With r2SCAN, we obtain for Al 2p core electrons in Cu₂AlBS₄ in I4̄, No. 82 (reference: aluminium, in space group 225) an EB measured from E_VBM of 73.93 eV, a shift in binding energy of 1.23 eV, an initial-state term of the binding energy shift ΔEB of 0.24 eV and a final-state part of the XPS binding energy shift of 0.98 eV.
Calculations on Y₂Ag₂Te₃Se in Cm, No. 8 with r²SCAN+SOC (remark: The undoped crystal's own electrons and holes change the coefficient by 10 μV/K or more up to 10¹⁸ per cm³ at 900 K, and the second set's often at heavier doping and lower temperature too. Those values hang on the gap, and on giving electrons and holes the same relaxation time. r2SCAN usually makes a gap too narrow. HSE06 gives these bands a gap of 1.23 eV) yield a S (undoped, τ ∝ 1/DOS, 600 K) of 546 μV/K and a S (undoped, τ ∝ 1/DOS, 900 K) of 346 μV/K.